At the ωB97M-V/C-PCM//B3LYP-D4 level, Si–F bond cleavage in SiH3-F by H2O in aqueous solution (3 further explicit waters, in pure water, associative path) (remark: this method missed its lab check) shows an activation free energy at 25 °C (largest rise from the reactants or any earlier minimum) of 72.8 kJ/mol and a log10 of the Eyring rate constant per bond (s⁻¹) in pure water at 25 °C of 0.0. At the r²SCAN level, S solute at the Σ13 (431)/[-111] symmetrical tilt grain boundary of fcc Cu (substituting for Cu on the boundary plane, one solute atom per 0.98 nm²) (remark: this method missed its lab check) shows an E_seg relative to a substitutional site in bulk Cu (negative if bound) of -1.09 eV. At the ωB97M-V without VV10//ωB97X-D3(BJ) level, gaseous TaOBr (name: bromooxotantalum) (remark: a ground state's spin is unsure) shows a μ_tot of 3.46 D. According to r²SCAN, one H atom captured by the C monovacancy in ZrC (space group No. 225) (H next to 6 Zr) has a Bader charge on H of -0.74 e and a H Bader volume of 8.8 Å^3. According to HSE06, hydrogen interstitial defect in amorphous In-Ga-Zn oxide of metal composition In:Ga:Zn = 2:1:2 (161-atom sample no. 2, Fermi level at the conduction band minimum, against ½H2) (remark: a learned potential made the glass; not checked against measurements; includes a lasting rearrangement of the glass) has a minimum formation energy across sites in the -1 charge state (O–H configuration with two electrons trapped nearby) of 0.31 eV. According to r2SCAN+rVV10, anatase TiO2 with 1 Ga for Ti and 1 V for Ti in 8 formula units (lowest arrangement found, stress-free, space group P-42m, the ideal anatase cell's axes a ≤ b) (remark: not checked against measurements) has a unit-cell dimension a of 3.750 Å, a cell length b of 3.750 Å, a c lattice parameter of 9.567 Å and a cell volume per formula unit of 33.63 Å^3. At the PBE0-D3(BJ)/SMD//B3LYP-D4 level, the aqueous reaction SiF(OH)2(CH3) + HF → CH4 + SiF2(OH)2 (undissociated molecules at 1 mol/L in pure water, no explicit solvent) (remark: checked against only a few measurements; the continuum hydrates HF too weakly) shows a ΔG of reaction (25 °C) of -116.4 kJ/mol. At the PW6B95-D3(BJ)//ωB97X-D3(BJ) level, the protolysis reaction MoCl5(g) + CH3CH(CH3)OH(g) → Mo(CH3CH(CH3)O)Cl4(g) + HCl(g) (remark: the same calculation in ωB97M-V missed its lab check on transition metals' reaction enthalpies) shows a ΔHr(T = 298 K) of -51.2 kJ/mol. According to r2SCAN+rVV10, the reaction O-H* + Hf(MeCp)2Me(OMe) → O-Hf(MeCp)2(OMe)* + CH4 (Hf(MeCp)2Me(OMe) = methoxo(methyl)bis(methylcyclopentadienyl)hafnium) at a full inhibitor layer of (dimethylamino)trimethylsilane (bound by SiMe3(NMe2) + H* → SiC3H9* + C2H7N; 2.5 per nm²), less one molecule per cell, on amorphous HfO2 with 6.7 OH per nm² (1.19 nm² cell) (remark: not checked against measurements; a spectator ligand has slipped on or left its metal; one patch of a glass that a learned potential made; the separated products may be too high) has a ΔE, separated reactants → separated products of -1.10 eV. At the r2SCAN with HSE06 band edges level, a Cu-for-B substitution in zincblende BN (remark: such peaks were too low in GaN; this method missed its lab check on levels) shows a PL band maximum ħω_max for radiative capture of a CBM electron in charge state 0 of 3.03 eV. At the RPBE//r2SCAN+rVV10 level, the etch step (*C)3SiF + HF(g) + H2O(g) → (*C)2SiF2 + *CH + H2O(g) (HF breaking the Si-C back bond, with H2O as the proton's relay) on 4H-SiC(0001) slab whose top-layer Si atoms are each capped with a single H (0.98 nm² cell) (remark: r2SCAN+rVV10 missed its lab check on barriers; on the hexagonally stacked one of this polytype's two terraces; the saddle covers only part of the step) shows a barrier height ΔE‡ above the adsorbed pre-reaction complex of 3.55 eV, a TS energy relative to isolated reactants of 3.19 eV, a backward barrier from the surface-bound products of 1.78 eV and a ΔE_overall (maximum of later-state minus earlier-state energy, incl. desorption) of 3.65 eV. According to GGA-PBEsol, wurtzite GaN with Li on 12.5% of the cation sites and Ta on 12.5% of the cation sites (stress-free, one quasi-random Ga36Li6Ta6N48 cell, single domain) (remark: not checked against measurements; the gap is narrow, which makes responses unsure) has a piezoelectric coefficient e31 of -0.57 C/m², a piezoelectric coefficient e15 of -0.21 C/m² and an e31,f of -0.45 C/m². At the HSE06 level, As on Al's site in alpha-Al2O3 (space group R-3c) (with the pure elements as reservoirs) (remark: not checked against measurements) shows a formation energy in the -4 charge state with the Fermi level at the valence band maximum of 35.34 eV. At the HSE06 level, Mo on Pb's site in Pb2ZrTiO6 (space group R3m) (on the 3a site with 9 O neighbours at a mean 2.77 Å) shows a nearest-neighbour Mo–O distance, charge state -1 of 2.11 Å, a molybdenum displacement from the lattice site in the -1 charge state of 1.43 Å, a nearest-neighbour Mo–O distance, charge state -2 of 2.11 Å, a molybdenum displacement from the lattice site in the -2 charge state of 1.39 Å, a nearest-neighbour Mo–O distance, charge state -4 of 2.14 Å and a molybdenum displacement from the lattice site in the -4 charge state of 1.41 Å. At the ωB97M-V//ωB97X-D3(BJ) level, electron-impact ion-pair formation from gas-phase TiCl(OH)2 yielding TiCl(OH)⁺ and OH⁻ (remark: not checked against measurements) shows a thermochemical threshold at 0 K of 10.70 eV. According to transition-state theory on CCSD(T)//PBE0-D3(BJ), the gas-phase reaction ScEt3 + NH3 → ScEt2(NH2) + C2H6 (remark: not checked against measurements; the reactants first form a complex; the barrier from the reactants' complex may be much higher; at the collision or kT/h limit) has a lg(k′/s⁻¹) at 200 °C and 100 Pa coreactant partial pressure, pseudo-first-order of 7.0.